* GaSb (gallium antimonide) (space group P4_2/mnm), (001) slab, 6.5 Å slab: r²SCAN average nearest-neighbor distance 2.647 Å, slab thickness between the outermost nuclei 4.811 Å, smallest interatomic separation 2.641 Å
* ScAgSe2(10-10) surface (space group P-3m1), 6.7 Å slab: HSE06 average nearest-neighbor distance 2.670 Å, slab thickness between the outermost nuclei 5.463 Å, smallest interatomic separation 2.626 Å
* Mg5Pd(101) surface (space group P4/mmm), 12.4 Å slab: r²SCAN average nearest-neighbor distance 2.876 Å, slab thickness between the outermost nuclei 11.76 Å, smallest interatomic separation 2.626 Å
* PtPd5 (space group C2/m), (010) surface, 8.2 Å film: r²SCAN average nearest-neighbor distance 2.686 Å, slab thickness between the outermost nuclei 6.763 Å, smallest interatomic separation 2.681 Å